formula & space group & case & theory & remark & result & measured \\
\hline
cubic thallium monotelluride & No. 225 & - & PBE & - & net magnetic moment 0.00 μB per atom & - \\
triclinic sodium hexafluorohafnate & No. 2 & - & r²SCAN & - & density 4.89 g/cm³; cohesive energy 5.19 eV/atom & - \\
hexagonal ZrNiP & No. 187 & - & PBEsol & - & formation energy -1.26 eV per atom & - \\
GaP with Zn impurities at 10^18.5 cm⁻³, grown at 800 °C under conditions corresponding to 1 on a scale from anion-poor (0) to anion-rich (1) & - & - & VASP (PBEsol) & - & log10 of the holes per cm³ 18.40; acceptor level 0.0404 eV; log10 of the solubility per cm³ 19.51; supersaturation -0.434 eV & - \\
MoSe2 with Nb impurities at 10^19.7 cm⁻³, grown at 1100 °C under conditions corresponding to 0.7 on a scale from anion-poor (0) to anion-rich (1) & - & - & our DFT code (r2SCAN) & - & log10 of the holes per cm³ 19.48; acceptor level 0.0840 eV; log10 of the solubility per cm³ 21.01; supersaturation -0.768 eV & - \\
KTlF4 & P4/mmm & - & r²SCAN & - & formation energy -2.38 eV per atom & - \\
3C-SiC:NV⁻ (3% C-13, 6% Si-29) with one back Sn at an applied strain of (+1.2, +1.2, 0)% & - & - & our DFT code (PBE, 216 sites) and PyCCE & - & contact coupling a of ¹³C at C1 65.8 MHz; nuclear memories per centre 0.984; Ramsey time T2* 0.427 µs; Hahn-echo time T2 1.02 ms & - \\
chalcopyrite cadmium germanium phosphide & No. 122 & (1 1 0)-oriented surface & HSE06, with the vacuum from r2SCAN+rVV10 & - & ionisation energy by HSE06 5.57 eV; electron affinity by HSE06 3.82 eV & CdGeP2 (chalcopyrite, I-42d): electron affinity = 3.98 eV \\
hexagonal TiNb3S6 & No. 182 & - & LDA & - & calculated band gap 0.00 eV & - \\
Ge9As & R3m & - & r2SCAN+rVV10 & - & volume 23.1 Å³ per atom & - \\
B2 YRh & No. 221 & (2 1 1)-oriented surface & r2SCAN+rVV10 & - & work function 3.14 eV & - \\
CsLi2Pt3 & P6/mmm & - & PBE & - & formation energy -0.31 eV per atom & - \\
Zr3Mo2Al3B & P63/mcm & - & r²SCAN & - & volume 16.7 Å³ per atom & - \\
orthorhombic LaYCu4 & No. 71 & - & r²SCAN & - & formation energy -0.21 eV per atom & - \\
trigonal Ba2H3I & No. 164 & - & r²SCAN & - & volume 23.8 Å³ per atom & - \\
orthorhombic cesium stannate & No. 63 & - & r²SCAN & - & volume 21.4 Å³ per atom & - \\
Li2Be3SiN4 & P-3m1 & - & r²SCAN & - & net magnetic moment 0.00 μB per atom & - \\
Al3InP4 with a thickness of 1.5 µm and a doping concentration of 2 × 10¹⁵ cm⁻³ & - & - & VASP (mBJ) & an upper limit & log10 of the tunnelling current at breakdown -20 A/cm² & - \\
hexagonal BaPd2 & No. 191 & (10-12)-oriented surface & PBE & - & surface energy 0.79 J/m² & - \\
hexagonal CsCu2Si & No. 194 & - & r2SCAN+rVV10 & - & calculated band gap 0.00 eV & - \\
tetragonal CaGaN & No. 129 & neutral V_N, at the N-rich extreme & r2SCAN+rVV10 & - & formation energy 1.55 eV & - \\
C-polar 3C-SiC(111) surface with CN, NC and P coverages of 1/3 ML each at a strain of −2.5% & - & - & our DFT code (LDA) & - & grafting energy 0.485 eV per site; ionisation potential 10.1 eV; electron affinity 8.98 eV & - \\
Ga-doped GeSi (10% Si, [Ga] = 10^20.07 cm⁻³) grown at 800 °C & - & - & our DFT code (r2SCAN) & in holes, at the solubility limit & log10 of the doping limit per cm³ 20.86 & - \\
SnS with Li impurities at 10^19.6 cm⁻³, grown at 450 °C under conditions corresponding to 1 on a scale from anion-poor (0) to anion-rich (1) & - & - & VASP (PBEsol with hybrid band edges) & - & log10 of the holes per cm³ 19.61; log10 of the compensating charge per cm³ 14.81; log10 of the solubility per cm³ 19.88; supersaturation -0.0903 eV & - \\
orthorhombic thallium trichloride & No. 58 & (1 0 3)-oriented surface & r2SCAN+rVV10 & - & ionization potential 8.30 eV & - \\
orthorhombic LaTbNi2Si4 & No. 38 & - & r²SCAN & - & volume 17.2 Å³ per atom & - \\
Zn2P2SeS5 & C2/m & - & HSE06+D3 & - & volume 19.5 Å³ per atom & - \\
surface of HO–Si–CH2–Si(NH)–NH2 dimers subjected to a strain of −1% & - & - & VASP (PBE, initial state) & - & O 1s shift -0.59 eV; Si 2p shift of the right atom 0.33 eV & - \\
rhombohedral yttrium oxychloride & - & - & r²SCAN & - & calculated least direct gap 5.19 eV & - \\
orthorhombic Ni2Pd2Bi3Sb & No. 25 & - & r²SCAN & - & density 10.93 g/cm³; energy above competing phases 48 meV/atom; cohesive energy 3.53 eV/atom & - \\
tetragonal NaNiSi & No. 129 & - & r2SCAN+rVV10 & - & volume 17.4 Å³ per atom & - \\
KSrSb & Pnma & - & r2SCAN+rVV10 & - & net magnetic moment 0.00 μB per atom & - \\